Simulation summary

Within HSE, the (11-20) surface of Zr4CN3 [P-3m1] (8.0 Å film) (remark: doubtful: it includes the strain energy of another functional's geometry) is found to have a surface energy of 2.77 J/m².
Zr2Ir(1 0 1) [I4/mcm] (4.3 Å film) was studied in r²SCAN, where its surface energy equals 1.80 J/m².